Computed values

formula	space group	functional	net moment [μB per atom]
corundum-type V2O3	R-3c	DFT (PBE)	0.45